Simulation summary

At the HSE06 hybrid DFT level, the Ba-Sr-Sn compound BaSrSn [Pnma, orthorhombic] shows a theoretical least direct gap of 0.46 eV, a theoretical band gap with spin-orbit coupling of 0.44 eV and a theoretical least direct gap with spin-orbit coupling of 0.44 eV.